Calculated properties

| compound | case | functional | remark | activation energy [eV] | reverse barrier height with respect to the products in their adsorbed state [eV] | energetic span δE, max(Ej − Ei) with state j after state i, desorption included [eV] |
|---|---|---|---|---|---|---|
| α-cristobalite SiO2(101) with 4.9 single silanols per nm² | reaction O-V(NEtMe)3* → O-V(NEtMe)(NMeCHMe)* + HNEtMe (hydrogen transfer between ligands; following O-H* + V(NEtMe)4 → O-V(NEtMe)3* + HNEtMe; the grafted V is bonded to one O of the surface), 1.63 nm² cell | RPBE//r2SCAN+rVV10 | not checked against measurements | 1.98 | 0.85 | 1.98 |